Calculated properties

When Hf5In (P4/mmm, tetragonal) is calculated with PET-OMat-S (machine-learned potential) (remark: without LO-TO splitting), the maximum zone-center phonon frequency (no LO-TO splitting) is 129 cm⁻¹.
When InAu3Sn (Pmmn) is calculated with PET-OMat-S (machine-learned potential) (remark: without LO-TO splitting), the maximum zone-center phonon frequency (no LO-TO splitting) is 150 cm⁻¹.
When SnZn2Sb2 (I4cm) is calculated with r2SCAN (remark: without LO-TO splitting), the maximum zone-center phonon frequency (no LO-TO splitting) is 196 cm⁻¹.
We ran PET-OMAD-S+D3(BJ) (machine-learned potential) on Li4ZnN2 (R-3m, rhombohedral) (remark: without LO-TO splitting) and found that its maximum zone-center phonon frequency (no LO-TO splitting) is 729 cm⁻¹.
When Bi5Sb7 (Cm) is calculated with MACE-MPA-0 (machine-learned potential) (remark: without LO-TO splitting), the maximum zone-center phonon frequency (no LO-TO splitting) is 144 cm⁻¹.
We ran PBEsol on Ti2TaSi6 (C222, orthorhombic) (remark: without LO-TO splitting) and found that its maximum zone-center phonon frequency (no LO-TO splitting) is 408 cm⁻¹.
When Sc3Pt2Al (Immm, orthorhombic) is calculated with PBEsol (remark: without LO-TO splitting), the maximum zone-center phonon frequency (no LO-TO splitting) is 362 cm⁻¹.
When LaAu3As2 (P-1) is calculated with PBEsol (remark: without LO-TO splitting), the maximum zone-center phonon frequency (no LO-TO splitting) is 203 cm⁻¹.
When Au2AgZn (P4/mmm, tetragonal) is calculated with PBEsol (remark: without LO-TO splitting), the maximum zone-center phonon frequency (no LO-TO splitting) is 177 cm⁻¹.
We ran PET-OMat-S (machine-learned potential) on V5Cr4Ni (P4/mmm, tetragonal) (remark: without LO-TO splitting) and found that its maximum zone-center phonon frequency (no LO-TO splitting) is 318 cm⁻¹.
When K2NaBi (P63/mmc, hexagonal) is calculated with PET-OMAD-S (machine-learned potential) (remark: without LO-TO splitting), the maximum zone-center phonon frequency (no LO-TO splitting) is 147 cm⁻¹.
We ran PBEsol on BaMnFeAs2 (I-4m2, tetragonal) (remark: doubtful; without LO-TO splitting) and found that its maximum zone-center phonon frequency (no LO-TO splitting) is 284 cm⁻¹.
We ran MACE-MPA-0 (machine-learned potential) on Sc2AgGa2 (C2/m, monoclinic) (remark: without LO-TO splitting) and found that its maximum zone-center phonon frequency (no LO-TO splitting) is 230 cm⁻¹.
When Ca2CdAsSb (Cmc21, orthorhombic) is calculated with PBEsol (remark: without LO-TO splitting), the maximum zone-center phonon frequency (no LO-TO splitting) is 221 cm⁻¹.
We ran EAM (force field) on MgPd5Ag4 (P4/mmm, tetragonal) (remark: doubtful: it relaxed to a cell whose proportions differ from the given one's by over 8%; without LO-TO splitting) and found that its maximum zone-center phonon frequency (no LO-TO splitting) is 277 cm⁻¹.
When MnFe2CoNi2 (P4mm, tetragonal) is calculated with PET-OMat-S (machine-learned potential) (remark: without LO-TO splitting), the maximum zone-center phonon frequency (no LO-TO splitting) is 278 cm⁻¹.